Simulation summary

We ran r²SCAN on ScMoO4 (space group C2/m) and found that its volume is 11.5 Å³/atom.